Simulation summary

polar orthorhombic (Pca21) ZrO2 with Ge on 6.25% of the cation sites and Sn on 6.25% of the cation sites, stress-free, one quasi-random Zr28Ge2Sn2O64 cell by DFT-HSE06 (remark: not checked against measurements; the polar phase is strongly distorted) → mean high-frequency relative permittivity 4.56